| compound | symmetry | case | functional | remark | formation energy [eV] |
|---|---|---|---|---|---|
| B3As2Sb | P3m1 | neutral As vacancy (site 1 of 2), 24-atom cell, from the pure elements | PBE | doubtful: it includes the strain energy of another functional's geometry | 4.20 |
| ordered Sn₀.₇₅Si₁.₂₅GeC | P3m1, No. 156 | V_Sn× (next to 3 C), 48-atom cell, from the pure elements | PBEsol | - | 0.76 |
| Hf₂ZrCN₂ | Imm2, No. 44 | V_C×, 30-atom cell, from the pure elements | PET-OMat-S (machine-learned potential) | - | 2.06 |
| graphite (C) | P6₃/mmc, No. 194 | V_C× (site 2 of 2), 36-atom cell, from the pure elements | r2SCAN | doubtful: it includes the strain energy of another functional's geometry | 7.93 |
| NbMoS₂Se₂ | P6̄m2, No. 187 | V_Mo×, 24-atom cell, from the pure elements | MACE-MPA-0 (machine-learned potential) | doubtful: it includes the strain energy of another functional's geometry | 3.97 |
| ordered Hf₀.₅Zr₀.₂₅Ti₀.₂₅O₂ | I4̄, No. 82 | Hf_Ti×, 48-atom cell, from the pure elements | r2SCAN | doubtful | -0.97 |
| ordered In₀.₇₅Ga₀.₂₅N | P4̄3m, No. 215 | Ga_In×, 32-atom cell, from the pure elements | PBEsol | - | -0.98 |
| TaW₃S₄Se₄ | P3m1, No. 156 | S_W× (site 3 of 3), 36-atom cell, from the pure elements | PBE+D3(BJ) | - | 4.74 |
| ordered GaSe₀.₇₅S₀.₂₅ | P3m1, No. 156 | Ga_S×, under -2.4% of biaxial strain in the (0001) plane, 32-atom cell, from the pure elements | PBE+D4 | doubtful: it includes the strain energy of another functional's geometry | 3.41 |
| ordered InGa₀.₅Al₀.₅O₃ | R3, No. 146 | V_Ga×, 40-atom cell, from the pure elements | MACE-MPA-0 (machine-learned potential) | - | 7.45 |
| ordered In₀.₅Ga₀.₅Sb₀.₂₅As₀.₇₅ | R3m, No. 160 | Ga_As× (next to 3 Ga and 1 In), 32-atom cell, from the pure elements | r²SCAN+SOC | doubtful: it includes the strain energy of another functional's geometry | 1.52 |
| rock-salt PaN | - | V_N×, 32-atom cell, Pa-rich | r2SCAN | - | 1.24 |
| Sc2GaAlO6 | Cm | neutral O vacancy (next to 2 Al and 1 Sc), 30-atom cell, from the pure elements | SevenNet-l3i5 (machine-learned potential) | - | 6.04 |
| ordered In₀.₄Al₀.₆As₀.₄Sb₀.₆ | Cm, No. 8 | As_In× (next to 4 Sb), 30-atom cell, from the pure elements | r²SCAN+D3(BJ) | doubtful: it includes the strain energy of another functional's geometry | 1.48 |
| CaMgHf₂P₄ | P4/mmm, No. 123 | Caᵢ×, 32-atom cell, from the pure elements | SevenNet-0 (machine-learned potential) | - | 1.27 |
| ordered Ge₁.₅Si₁.₅N₄ | Imm2, No. 44 | V_N× (site 3 of 4), 28-atom cell, from the pure elements | r2SCAN | doubtful: it includes the strain energy of another functional's geometry | 4.65 |
| Th₂SbN₂ | I4/mmm, No. 139 | Thᵢ×, under -2% of biaxial strain in the (001) plane, 25-atom cell, from the pure elements | PBEsol | - | 4.64 |
| gamma-Ba₄Ta₂O₉ | P6₃/m, No. 176 | V_Ba× (site 2 of 3), 30-atom cell, from the pure elements | MACE-MPA-0 (machine-learned potential) | - | 6.62 |
| ordered Cd₀.₆Hg₀.₄S | R3m, No. 160 | S_Hg× (site 2 of 2), 30-atom cell, from the pure elements | PBE+D3 | doubtful: it includes the strain energy of another functional's geometry | 2.02 |
| ordered Hf₀.₅Zr₀.₅SeTe | P3̄m1, No. 164 | Zr_Hf×, 24-atom cell, from the pure elements | optB88-vdW | doubtful: it includes the strain energy of another functional's geometry | -0.13 |
| NaBiSSe | R3m | neutral Bi vacancy, 28-atom cell, from the pure elements | MACE-MPA-0 (machine-learned potential) | - | 2.97 |
| ordered W₀.₂₅Mo₀.₇₅N | P3̄m1, No. 164 | V_W×, 32-atom cell, from the pure elements | PET-OMAD-S (machine-learned potential) | - | -0.81 |
| SiC | Amm2 | neutral Si vacancy (next to 3 C), under +3% of biaxial strain in the (001) plane (on the ordered crystal's own axes), 32-atom cell, Si-rich | PET-OMAD-S (machine-learned potential) | - | 4.68 |
| ordered CuIn₀.₅Al₀.₅O₂ | R3̄m, No. 166 | V_O× (next to 1 Cu), 32-atom cell, from the pure elements | MACE-MPA-0 (machine-learned potential) | - | 4.34 |